trigonal Nb12Ga6B5C (P-31m)
functional: revTPSS
remark: doubtful: it includes the strain energy of another functional's geometry
energy relative to the composition-weighted average of Nb2GaC and Nb2GaB in their P63/mmc forms: -9.825 meV atom⁻¹